Compound	Symmetry	Case	Functional	Result
CsSO$_{3}$F	P2$_{1}$/c	-	r2SCAN+rVV10	adhesion energy per unit area on Ag(001) calculated with r2SCAN+rVV10 0.29 J/m²
Cd$_{3}$Te$_{2}$S	Cc	partner: Ag(001)	r2SCAN+rVV10	adhesion energy per unit area on Ag(001) calculated with r2SCAN+rVV10 0.89 J/m²; wetting ratio with the silver (001) surface calculated using r2SCAN with the rVV10 van der Waals correction 0.35